DFT results

- CaAg<sub>2</sub>SnTe<sub>4</sub> in #121: DFT-PBEsol volume per atom 35 Å3/atom
- AlB<sub>2</sub>N<sub>2</sub>P in #119, -3% axial strain in the [110] direction: DFT (r2SCAN) average lateral strain 0.796 %